CaCuGa<sub>3</sub> in F222, orthorhombic / HSE06 / calculated E<sub>g</sub>: 0.00 eV